Computed values

A neutral H interstitial in CaN2 (space group I4/mmm) (24-atom cell, N-rich) was studied in r2SCAN meta-GGA, where its formation energy equals 0.8 eV.
Within DFT (PBEsol), a neutral Si-on-C antisite (site 3 of 3) in SiC (space group C2) (30-atom cell, C-rich) is found to have a formation energy of -1.4 eV.
Neutral germanium on the gallium site (Ge_Ga) (next to 1 Ga and 3 Te) in CaGa2GeTe (space group P63mc) (30-atom supercell, elemental reference states) was studied in MACE-MPA-0 (machine-learned potential), where its formation energy equals 0.8 eV.
Within DFT (PBE), a neutral potassium vacancy (V_K) in KPt2Se3 (space group R-3m) (24-atom supercell, elemental reference states) (remark: doubtful) is found to have a formation energy of 2.6 eV.